| crystal | symmetry | theory | strong-absorption onset (α = 10 μm⁻¹) [eV] | reflectance at 589 nm [%] | index of refraction at 589 nm | k at 589 nm | index of refraction at 193 nm | k at 193 nm |
|---|---|---|---|---|---|---|---|---|
| Bi2TeO6 | Cmce | HSE06 | 4.063 | 15.48 | 2.297 | 0.000 | 2.682 | 1.238 |